Computed values

interstitial F in amorphous InGaZnO4 of low density (5.53 g/cm³), at a site where it rests at charge -1 as a fluoride ion, with F bonded to Zn at 1.92 Å, Zn at 2.02 Å, In at 2.39 Å, Fermi level at the conduction band minimum, against ½F2; r²SCAN (remark: a learned potential made the glass; not checked against measurements; one site in one model); defect formation energy, q = -1: -3.43 eV